Simulation summary

DFT (r2SCAN) predicts that Cu2RhSe4 (P2/m, monoclinic) has a computed electronic band gap of 0.00 eV.
r²SCAN+rVV10 gives TlBiS2 (R-3m, rhombohedral) a 6s orbital population per Tl atom (occupied states) of 1.9, a VBM-referenced center of mass of the occupied Tl 6s partial DOS of -4.71 eV, a 6p orbital population per Tl atom (occupied states) of 1.0, a 6s orbital population per Bi atom (occupied states) of 2.0, a VBM-referenced center of mass of the occupied Bi 6s partial DOS of -10.36 eV and a 6p orbital population per Bi atom (occupied states) of 2.2.
DFT (r2SCAN) gives Sc2IrPdAl4 (Amm2) an interband ε_2 at 0.5 eV of 51, an interband ε_2 at 0.75 eV of 35, an interband ε_2 at 1 eV of 30, an interband ε_2 at 1.25 eV of 25, an interband ε_2 at 1.5 eV of 26 and an interband ε_2 at 2 eV of 17.
DFT (r2SCAN) gives Sc2Pd3Al (P-3m1) a volume-normalized absorption cross section of a small nanosphere in water (400–700 nm) of 29 μm²/μm³ and a volume-normalized absorption cross section of a small nanosphere in water (700–1350 nm) of 5.1 μm²/μm³.
r²SCAN+U+rVV10 shifted to the HSE06 gap predicts that SnV3Br8 (R-3m, rhombohedral) has a long-wavelength limit of the optical refractive index n_∞ of 2.07, an electronic part of the relative permittivity (ε_el) of 4.28, a refractive index at a wavelength of 589 nm of 2.14, an optical birefringence (λ → ∞) of 0.093, an optical birefringence at 589 nm of 0.107 and a V-number of 18.
r²SCAN+rVV10 gives C9H10N2S2 (P-1, triclinic) an electron effective mass m_e* at 8° to [01−1] of 1.6 m0, an electron effective mass along a direction 6° from [100] of 4.4 m0 and an electron effective mass m_e* at 9° to [1−1−1] of 16 m0.
DFT (r2SCAN) predicts that Ca5Pt2In (I4/mcm, tetragonal) has a density of states at the Fermi energy including spin-orbit interaction of 0.31 per eV per atom.
DFT (r2SCAN) gives SrRh6Si4 (P-6m2, hexagonal) a C11 of 312 GPa, a C12 of 121 GPa, a C13 of 158 GPa, a C33 of 295 GPa and a C44 of 108 GPa.